Simulation summary

## Nb3B4 (Immm, no. 71), single gallium impurity atom
r2SCAN results
solution energy of Ga on the B site: 1.92 eV
heat of solution of gallium on the boron sublattice at the solubility limit: 2.07 eV
relaxation volume of Ga on the B site: 10.1 Å^3